Computed values

NaAg₂BiBr₄Cl₂ (#1) was studied in DFT (PBEsol), where its bulk modulus equals 27 GPa. Within DFT (PBEsol), FrCsPb₂F₆ (#225) is found to have a bulk modulus of 45 GPa. Within DFT (PBEsol), TaIr₄Al₅ (#123) is found to have a bulk modulus of 222 GPa. Ga₂BNP₂ (#8) was studied in DFT (PBEsol), where its bulk modulus equals 131 GPa.